| crystal | space group | theory | remark | result | lab value |
|---|---|---|---|---|---|
| Ca4SiSBr2 | Imma, no. 74 | r2SCAN+rVV10 | - | formation energy -1.6 eV per atom | - |
| SnZrF8 | Cmmm, no. 65 | r2SCAN+rVV10 | - | computed least direct gap 5.60 eV | - |
| InFeCdS4 | P3m1, no. 156 | DFT (r2SCAN) | - | volume 23 Å³ per atom | - |
| Ru2FeHf | Fm-3m, no. 225 | DFT (r2SCAN) | - | density 12.04 g/cm³; energy above competing phases 83 meV/atom; cohesive energy 6.25 eV/atom; states at Fermi level 0.66 per eV per atom | - |
| BeSO4 (beryllium sulfate) | Pc, no. 7 | hybrid DFT (HSE06) | - | computed least direct gap 8.99 eV; density 2.44 g/cm³; energy above competing phases -204 meV/atom | BeSO4 (tetragonal, I-4): density = 2.443 g/cm³ |
| NiSnO4H2 | Pc, no. 7 | r2SCAN+rVV10 | - | formation energy -1.4 eV per atom | - |
| RhLiO2 | Fd-3m, no. 227 | hybrid DFT (HSE06) | - | computed least direct gap 3.39 eV | - |
| OsMnThGe2 | I-4m2, no. 119 | DFT (r2SCAN) | - | formation energy -0.5 eV per atom | - |
| Li2Mn2O5 | C2 | r2SCAN+U | - | magnetic moment 0.7 μB per atom | - |
| Ge2SiO6 | Pmc2_1, no. 26 | r2SCAN+rVV10 | - | density 4.74 g/cm³; cohesive energy 5.50 eV/atom | - |
| Fe3BaGe5 | P6/mmm, no. 191 | DFT (r2SCAN) | the magnetic order is undecided | magnetic moment 0.8 μB per atom | - |
| Gd2Hf5B10C3 | Cmmm | DFT (r2SCAN) | - | shear modulus 177 GPa; Young's modulus 417 GPa | - |